rhombohedral YCd₂AsO₆ in R3, no. 146 was studied in evGW0@r2SCAN, where its calculated band gap equals 3.9 eV.